DFT results

1. B migration along the fcc Cu Σ11 (113)[1-10] symmetric tilt GB: RPBE (remark: the same calculation in r2SCAN missed its lab check) interstitial B migration energy along [1-10] 1.48 eV, interstitial B migration energy along [33-2] 1.48 eV